DFT results

Formula & Symmetry & Case & Theory & Remark & Result & observed \\
\hline
TiRh₂Al₅ & #8 & - & AM05 & doubtful: it includes the strain energy of another functional's geometry & E_f -0.5 eV/atom & - \\
AuAg2Sn4 & C2/m & - & vdW-DF2 & doubtful: it includes the strain energy of another functional's geometry & E_f 0.2 eV/atom & - \\
Ni₃Ag₆Sn₂Bi & #156 & - & HSE03 & - & density of electronic states g(E) within roughly 0.4 eV on either side of the Fermi level 0.305 states/eV per atom & - \\
Hf₂NiSi₂ & #12 & - & HSE12s & - & cell volume per atom 15 Å³/atom & - \\
Nb₂S₅ & #62 & - & BLYP & doubtful: it includes the strain energy of another functional's geometry & E_f -0.8 eV/atom & - \\
Ge₅Si₄C₃ & #6 & - & DFT (r2SCAN) & - & lattice parameter a 6.259 Å; b 3.569 Å; length of lattice vector c 8.769 Å; crystal density 4.337 g/cm^3; mean nearest-neighbor separation 1.992 Å; β (conventional cell) 90.03 ° & - \\
In₂GaS & #63 & -1% biaxial strain in the (010) plane & PET-OMAD-S (machine-learned potential) & - & cell volume per atom 22 Å³/atom & - \\
BaCdPt & #129 & - & DFT (PBEsol) & without LO-TO splitting & maximum zone-center phonon frequency (no LO-TO splitting) 131 cm^-1 & - \\
MnCo₄Al₂Ga & #47 & - & mBEEF & doubtful & density of electronic states g(E) within roughly 0.2 eV on either side of the Fermi level 0.380 states/eV per atom; spin polarization ratio near the Fermi energy 57.95 %; max. atomic spin moment ms 3.388 μ_B & - \\
Cs2TlRhCl6 & Fm-3m & - & DFT-LDA & - & E_f -1.5 eV/atom & - \\
W₄Ir₂PtAg & #25 & +1% biaxial strain in the (001) plane & DFT (PBEsol) & - & density of electronic states g(E) within roughly 0.2 eV on either side of the Fermi level 0.537 states/eV per atom; E(ε) − E(0) 5.765 meV atom⁻¹; mean biaxial stress (tension positive) 6.229 GPa & - \\
CoAuSn & #139 & - & DFT-LDA & - & density of electronic states g(E) within roughly 0.2 eV on either side of the Fermi level 0.895 states/eV per atom & - \\
Nb₃S₂ & #139 & - & r2SCAN+rVV10 & - & E_f -0.9 eV/atom & - \\
Hg₂Zn₅S₄Se₃ & #160 & - & DFT (PBEsol) & - & E_f -0.5 eV/atom & - \\
WAl2Mo2C5 & R3m & - & GAM & - & density of electronic states g(E) within roughly 0.2 eV on either side of the Fermi level 0.388 states/eV per atom & - \\
KS & P63/mmc & started as NiAs type & DFT-LDA & doubtful: it includes the strain energy of another functional's geometry & E_f -0.5 eV/atom & K2S2 (P-62m): formation enthalpy -432.2 kJ/mol (298 K) \\
Sr2Pt4AgSb3 & P-4m2 & -3% uniaxial strain along [001] & DFT (PBEsol) & doubtful & density of electronic states g(E) within roughly 0.2 eV on either side of the Fermi level 0.371 states/eV per atom & - \\
K₂Sb₂SSe₃ & #1 & at 8 GPa & mBJ & - & calculated minimum direct band gap 1.110 eV & - \\
Mn₃As & #63 & - & DFT (PBEsol) & not the ground state & magnetic moment 0.7 μ_B/atom & - \\
SnSb₆Te₁₀ & #166 & - & DFT-LDA & doubtful: the gap is so narrow that the bands may be crossed or inverted & calculated bandgap 0.1 eV & - \\
CaNi₂Sb₂O₄Se₂ & #139 & +1.2% uniaxial strain along [110] & r2SCAN+rVV10 & - & average transverse strain -0.269 % & - \\
InAl₃STe₅ & #8 & at 3 GPa & DFT-LDA & doubtful & electron effective mass m* 0.23 m_e & - \\
Ba2Y2S5 & Ima2 & - & PET-OMAD-S (machine-learned potential) & - & E_f -2.1 eV/atom & - \\
gamma-zirconium monohydride & - & +0.8% biaxial strain in the (001) plane & DFT (r2SCAN) & - & calculated bandgap 0.0 eV & - \\